Simulation summary

When the reaction NiI2* → NiI* + I* on Ni/Si-terminated NiSi(010) (axes b < a < c) is calculated with harmonic transition-state theory on optB88-vdW//rev-vdW-DF2 (remark: the same calculation in rev-vdW-DF2 missed its lab check on barriers), the log10(k1/s⁻¹), forward step, T = 200 °C is 10.1, the log10(k1/s⁻¹), forward step, T = 300 °C is 10.5, the log10(k1/s⁻¹), forward step, T = 400 °C is 10.8 and the base-10 logarithm of the per-site reverse rate constant in s⁻¹ at 300 °C and unit coverages is 9.3. When (21-31) twin in hcp Ru doped with Mg at the boundary (1 solute atom per 0.93 nm²) is calculated with DFT-r2SCAN (remark: this method missed its lab check), the solute segregation energy to the lowest-energy site from a substitutional site in bulk Ru (negative if bound) is -0.85 eV. When the band of the C-H stretch of CH bonded to two C and Ru (5 modes per cell) at the reacting site after the step O-H* + RuCp2 → O-Ru(C5H5)* + CpH on (-111) facet of monoclinic HfO2 hydroxylated to 2.3 terminal and 2.3 bridging OH sites per nm² (supercell cross-section 1.3 nm²) is calculated with r²SCAN+rVV10 (remark: such values missed their lab check in r2SCAN+rVV10; the product may have lower forms), the lowest harmonic frequency in the band is 3192 1/cm and the highest harmonic frequency in the band is 3239 1/cm. When gas-phase abstraction from HfI4 by SiCl3 to form HfI3 and SiCl3I is calculated with ωB97X-D3(BJ), the first reactant's reacting Hf–I bond length is 2.64 angstrom, the Hf-I Mayer BO (reacting bond, reactant 1) is 1.26 and the Hirshfeld charge of Hf in the first reactant is 0.39 e. When the substitutional Zr-Cl pair (both on Cu sites) in copper [#225] (108-site cell, d = 4.00 Å (sites 3.57 Å apart), no host neighbours in common) is calculated with DFT-r2SCAN (remark: this method missed its lab check on indium's pairs in Cu and Ag), the binding energy of the complex (positive if association is favoured) is -0.183 eV. We ran PBEsol + Kubo-Greenwood on randomly distributed substitutional Sn on Ir sites in iridium [#225] (concentration of 5.8 per 100 host sites, no thermal vibrations, isotropic average) and found that its ρ0 is 26.3 μΩ-cm and its concentration-normalised residual resistivity of the defects is 4.6 μΩ cm per % of sites. When gaseous Ru(chd)(CO)2 (name: dicarbonyl(1,3-cyclohexadiene)ruthenium) is calculated with G0W0@ωB97X-D3(BJ)//ωB97X-D3(BJ) (remark: not checked against measurements), the electron binding energy of occupied level 7, numbered downward from the highest with degenerate levels taken together is 12.0 eV, the electron binding energy of occupied level 8, numbered downward from the highest with degenerate levels taken together is 12.8 eV, the electron binding energy of occupied level 9, numbered downward from the highest with degenerate levels taken together is 14.0 eV, the electron binding energy of occupied level 10, numbered downward from the highest with degenerate levels taken together is 14.5 eV, the electron binding energy of occupied level 11, numbered downward from the highest with degenerate levels taken together is 15.1 eV and the electron binding energy of occupied level 12, numbered downward from the highest with degenerate levels taken together is 15.4 eV. We ran HSE06+D3(BJ)//r²SCAN+rVV10 on Sb_4/ML-MoTe2 (ML = monolayer) (not reacted with the substrate) (remark: the same calculation in r2SCAN+rVV10 missed its lab check) and found that its total energy difference, heaped or upright configuration minus flat-lying configuration is -1.45 eV. We ran DFT-r2SCAN on a Ga atom (bonded to 5 O at 1.88 to 2.16 Å) in amorphous 3:1:1 indium-gallium-zinc oxide (pristine, quenched model 5) (remark: such values missed their lab check; a learned potential made the glass) and found that its ⁷¹Ga quadrupole coupling C_Q (eQV_zz/h) is 11.1 MHz and its electric field gradient asymmetry parameter is 0.53. We ran DFT-r2SCAN on an extra He atom in amorphous Ta36Si14N50 (in one cell, at the most stable site, with nearby atoms N 2.48, N 2.52, N 2.54, N 2.55, N 2.57, N 2.59, Si 2.66, Ta 2.68, Ta 2.77, N 2.80, Ta 2.93, Ta 3.16, Ta 3.18, Ta 3.22 Å away) (remark: a learned potential made the glass) and found that its partial charge on helium from Bader analysis is -0.06 e, its rough estimate of the partial volume of helium is 1.4 Å3 and its maximum host-atom displacement (N atom) is 0.04 angstrom. We ran HSE06 on r²SCAN geometries on an O atom (bonded to 2 In and 1 Zn at 1.99 to 2.14 Å) in amorphous indium-zinc oxide (1:1 In:Zn) (pristine, quenched model 5) (remark: such values missed their lab check; a learned potential made the glass) and found that its ¹⁷O quadrupole coupling C_Q (eQV_zz/h) is 5.33 MHz. When a vacant Ga site neighboring an As-on-Ga antisite defect in zincblende gallium(III) arsenide (charge 0, spin 1/2, about C1 symmetry, nucleus: Ga with 4 As at 2.43 to 2.52 Å, 2.43 Å from the atom with the most spin) is calculated with DFT-HSE06 (remark: probably depends on the cell's size; the isotropic part lacks core polarization), the isotropic hyperfine parameter a(⁶⁹Ga) is -49.4 MHz and the ⁶⁹Ga anisotropic hyperfine parameter b (A∥ = a + 2b) is 5.29 MHz. We ran rev-vdW-DF2 on the reaction SiHCl3* → SiCl3* + H* on Si-terminated Mo3Si(110) precovered with 3.7 PF3 per nm² (1.35 nm² cell) (remark: this method missed its lab check on clean surfaces' barriers) and found that its forward activation barrier from the adsorbed reactant is 0.42 eV. We ran transition-state theory with Eckart tunneling on PW6B95-D3(BJ)//ωB97X-D3(BJ) on the gas-phase protolysis Rh(EtCp)(chd) + HI → Rh(chd)I + EtCpH (EtCpH: 1-ethylcyclopentadiene, chd: 1,3-cyclohexadiene) (remark: the same calculation in ωB97M-V missed its lab check on rates) and found that its log₁₀ of the rate coefficient in cm³ molecule⁻¹ s⁻¹ at 100 °C in the high-pressure limit is -20.7, its log₁₀ of the rate coefficient in cm³ molecule⁻¹ s⁻¹ at 200 °C in the high-pressure limit is -19.3, its log₁₀ of the rate coefficient in cm³ molecule⁻¹ s⁻¹ at 300 °C in the high-pressure limit is -18.3 and its log₁₀ of the rate coefficient in cm³ molecule⁻¹ s⁻¹ at 400 °C in the high-pressure limit is -17.6. We ran DFT-r2SCAN on a Ga atom (bonded to 4 O; 3.98 Å from the defect) at an O vacancy (charge 0; the missing O was bonded to 1 In and 2 Ga; nearest metals Ga at 1.8 Å, In at 1.8 Å, Ga at 2.6 Å, Ga at 3.3 Å and Ga at 3.3 Å) in amorphous In-Ga-Zn oxide (In:Ga:Zn = 1:4:1) (remark: not checked against measurements; a learned potential made the glass; with the core hole its sign may differ) and found that its initial-state gallium 1s core-electron binding energy minus its mean value in the film without defects is -0.06 eV and its initial-state Ga 1s core-level binding energy shift relative to the same atom in the defect-free structure is -0.01 eV. When an Fe atom inserted into amorphous Al2O3 (net charge +3, Fermi energy at midgap, cell average over ground-state sites) is calculated with PBEsol on r²SCAN geometries (remark: not checked against measurements; a learned potential made the glass; the glass settled further in some cells), the dissolution energy relative to bulk Fe is 3.08 eV and the E_sol vs. isolated Fe atom is -2.58 eV.